Computed values

When Ca2CoRu3Si4 (space group P-4m2) is calculated with r2SCAN meta-GGA, the plasma frequency is 3.11 eV, the rms Fermi velocity is 3.39 ×10⁵ m/s, the resistivity times mean free path is 18.9 ×10⁻¹⁶ Ω m², the lowest plasma frequency is 2.86 eV, the highest plasma frequency is 3.22 eV and the resistivity times mean free path along best axis is 17.3 ×10⁻¹⁶ Ω m².
When Mn2Pd6B (space group P4/mmm) is calculated with r2SCAN meta-GGA, the plasma frequency is 3.94 eV, the rms Fermi velocity is 6.51 ×10⁵ m/s, the resistivity times mean free path is 22.4 ×10⁻¹⁶ Ω m², the lowest plasma frequency is 3.65 eV, the highest plasma frequency is 4.45 eV and the resistivity times mean free path along best axis is 17.7 ×10⁻¹⁶ Ω m².
When Rh5Pt6Cu (space group Immm) is calculated with r2SCAN meta-GGA, the plasma frequency is 4.61 eV, the rms Fermi velocity is 3.03 ×10⁵ m/s, the resistivity times mean free path is 8.12 ×10⁻¹⁶ Ω m², the lowest plasma frequency is 4.29 eV, the highest plasma frequency is 4.92 eV and the resistivity times mean free path along best axis is 7.11 ×10⁻¹⁶ Ω m².
When Ni5Zn2GaB2 (space group P4/mbm) is calculated with r2SCAN meta-GGA, the plasma frequency is 3.84 eV, the rms Fermi velocity is 3.87 ×10⁵ m/s, the resistivity times mean free path is 14.0 ×10⁻¹⁶ Ω m², the lowest plasma frequency is 3.04 eV, the highest plasma frequency is 5.06 eV and the resistivity times mean free path along best axis is 8.86 ×10⁻¹⁶ Ω m².